Simulation summary

## CsCNS(100) surface in Pnma, No. 62, 4.0 Å thick film
PBE0@PBE results
ionization potential: 6.98 eV

## Hf2Se3S, sheet
r²SCAN+rVV10 results
ionization potential: 6.05 eV

## GaAl2PAs2(100) surface in Imm2, No. 44, 9.9 Å thick film
DFT-PBEsol results
ionization potential: 5.29 eV

## Pb3S2Se in P-3m1, (10-10) surface, 14.6 Å film
HSE03 results
ionization potential: 4.98 eV

## ZnSiO3(001) surface in C2/m, No. 12, 11.0 Å thick film
WC results
ionization potential: 7.69 eV

## Sn2SSe3 in Cm, sheet, 3 layers
r²SCAN+D3(BJ) results
remark: doubtful
ionization potential: 6.20 eV

## Sn4SeS3 in Pm, No. 6, 2D form, 1 ML
HSE06@PBE results
ionization potential: 4.47 eV

## K2SiF6, (110)-oriented film, around 12 angstroms thick, outermost fluorine swapped out for bromine
DFT (LDA) results
ionization potential: 4.30 eV